Calculations on the gas-phase dissociative ionization e⁻ + ZrI3 → ZrI2⁺ + I + 2 e⁻ with CCSD(T)//ωB97X-D3(BJ) (remark: not checked against measurements; includes a large, rough spin-orbit shift) yield a thermodynamic threshold (T = 0 K) of 10.72 eV.

With DFT (r2SCAN), we obtain for an O atom (bonded to 2 In and 2 Zn; 3.00 Å from the defect) at interstitial H (charge -1; as H on metal; nearest metals In at 1.7 Å, In at 2.1 Å, Zn at 2.9 Å, Ga at 3.0 Å and In at 3.1 Å) in In-Ga-Zn oxide (amorphous, 4:2:3 metal atomic ratio) (remark: not checked against measurements; a learned potential made the glass; usually not the lowest form at this charge; without the cell's charged background, about 0.2 eV higher per unit of positive charge; with the core hole its sign may differ) an initial-state ΔBE(O 1s) vs. the O mean in the defect-free film of -0.01 eV and an initial-state ΔBE(O 1s) vs. the same atom without the defect of -0.08 eV.

With RPBE on r2SCAN geometries, we obtain for Al_Ir at the ISF on the (111) plane in cubic Ir (space group Fm-3m, cubic) (remark: not checked against measurements) a segregation energy at the site closest to the fault plane (negative = bound) of -0.275 eV.

With transition-state theory on rev-vdW-DF2//r2SCAN+rVV10, we obtain for the reaction [C4H9S]* + Hf(NMe2)4 → NMe2* + [C4H9S]Hf(NMe2)3 (Hf(NMe2)4 = tetrakis(dimethylamido)hafnium) at a full inhibitor layer of butanethiol (bound by BuSH + OH* → C4H9S* + H2O; 5.2 per nm²), less one molecule per cell, on amorphous InGaZnO4 with 6.9×10¹⁴ OH/cm² (10 Pa gas pressure, 1.16 nm² cell) (remark: not checked against measurements; from a constrained structure, not a true saddle; one patch of a glass that a learned potential made; the slab has a lower form; with estimated vibrations) a lg(r_net / s⁻¹) per site, competing pathways excluded, T = 150 °C of -20.5, a lg(r_net / s⁻¹) per site, competing pathways excluded, T = 250 °C of -17.6 and a lg(r_net / s⁻¹) per site, competing pathways excluded, T = 350 °C of -15.6.

Calculations on gaseous Au(CO)⁻ (singlet, anion of: carbonylgold) with ωB97X-D3(BJ) yield a ZPE correction of 0.147 eV.

Calculations on the aqueous conversion of [Ge(HO2)(OH)5]²⁻ (octahedral, singlet, ligand bound by 1 O, protonated at O) to [GeO(HO2)(OH)3]²⁻ (trigonal bipyramidal, singlet, ligand bound by 1 O, protonated at O) (balanced by liquid water; ligand, in any protonation state: peroxide) with PBE0-D3(BJ)/SMD//B3LYP-D4 with no outer waters (remark: not checked against measurements) yield a standard Gibbs free energy change at 25 °C of 10.2 kJ mol⁻¹.

With rev-vdW-DF2, we obtain for CHCCHCHCCH_ads on molybdenum (111) (remark: this method missed its lab check on binding energies) an adsorption free energy in the harmonic approximation at 200 °C and 10 Pa of -5.80 eV, an adsorption free energy in the harmonic approximation at 300 °C and 10 Pa of -5.46 eV and an adsorption free energy in the harmonic approximation at 400 °C and 10 Pa of -5.12 eV.

Calculations on wz-GaN with a cation-site Lu concentration of 50% (stress-free, single Ga24Lu24N48 special quasirandom structure, lowest-barrier path found without constraints for polarization reversal in 48 formula units) with HSE06 on r2SCAN+rVV10 geometries (remark: not checked against measurements) yield a ΔEsw (switching barrier) of 51.9 meV per formula unit.

Calculations on Ru (space group P63/mmc) (in shear on (11-22) along [11-2-3], other stresses relaxed) with DFT (r2SCAN) yield a shortest Ru–Ru bond length at peak stress among bonds present in the unstrained crystal of 2.55 Å and a max. Ru-Ru interatomic distance at max. stress (zero-strain neighbor list) of 3.01 Å.

Calculations on fcc-Rh(100) + 1 F adatom/cell (slab cell with in-plane area A = 116 Å^2) with DFT (r2SCAN) (remark: not checked against measurements) yield a share of surface-reflected electrons that conserve k∥ of 0.85 and a fraction of electrons reflected into a different band of 0.27.

With ωB97X-D3(BJ), we obtain for gaseous ZrCl3(NEtMe)⁻ (doublet, anion of: trichloro(ethylmethylamido)zirconium) a maximum Cl–Zr–N valence angle of 126 degrees.

With DD-r2SCAN, we obtain for a complex of a nitrogen substitutional and a carbon self-interstitial in cubic C (space group Fd-3m, cubic) (lowest formation energy configuration for each q) a (-/0) thermodynamic transition level above the valence band edge of 4.27 eV, a rate of change with pressure of ET − EV for the (0/-1) level of 1 meV/GPa and a pressure coefficient of the depth of the (0/-1) charge transition level below the conduction band edge of 4 meV/GPa.